Computed values

reaction Mo(N(CH3)2)* → Mo* + N(CH3)2* on Mo/Si-terminated tetragonal MoSi2(110) by rev-vdW-DF2 => r(Mo···N) of the scissile bond in the transition structure 3.25 Å, transition-state imaginary-mode wavenumber with immobile slab atoms, sign dropped 48 cm-1, transition-state net Bader charge of the adsorbate -0.46 e, zero-point vibrational energy correction to the forward reaction barrier -0.02 eV